Calculated properties

Ru3Sb (space group Pm-3m) by SevenNet-l3i5 (machine-learned potential) → lowest zone-center optical phonon frequency (negative if imaginary) 63.17 cm-1
tetragonal zirconium oxide by LDA → lowest zone-center optical phonon frequency (negative if imaginary) 144.9 cm-1, average high-frequency dielectric constant 5.613, direction-averaged n(0) 2.369, linear birefringence (e-ray index minus o-ray index) -0.106 [lab value: electronic permittivity = 4.9 (tetragonal, orientation average); ZrO2 (baddeleyite, P21/c): size of the birefringence = 0.07 (single crystal, at 589 nm); ZrO2 (tetragonal, P42/nmc): refractive index = 2.05 (film, visible region, approximate)]
AgSn (space group P63/mmc) by r²SCAN → lowest zone-center optical phonon frequency (negative if imaginary) 71.38 cm-1
Li2SnN2 (space group P-3m1), +1.12% shear strain between [0001] and [1-100] by r2SCAN+rVV10 → lowest zone-center optical phonon frequency (negative if imaginary) 262.4 cm-1
GaBNAs (space group P-6m2), on the lattice of AlBNAs by PET-MAD-S 1.6+D3(BJ) (machine-learned potential) → lowest zone-center optical phonon frequency (negative if imaginary) 27.80 cm-1
NbCoAl2 (space group I-4m2) by MACE-MPA-0 (machine-learned potential) → lowest zone-center optical phonon frequency (negative if imaginary) 105.8 cm-1
D022 titanium trialuminide by GGA-PBE → lowest zone-center optical phonon frequency (negative if imaginary) 194.9 cm-1
Ge5Si (space group Imm2), -0.5% biaxial strain in the (001) plane by Tersoff (force field) → lowest zone-center optical phonon frequency (negative if imaginary) 134.8 cm-1